Task: estimate the r2SCAN result for MgGeZn<sub>3</sub>O<sub>5</sub> (Imm2) (lattice fixed to that of MgCdZn<sub>3</sub>O<sub>5</sub>).
Answer: mean distance to the nearest neighbour 1.994 Å and mean distance from the Ge site to its 4 nearest neighbours 2.186 Å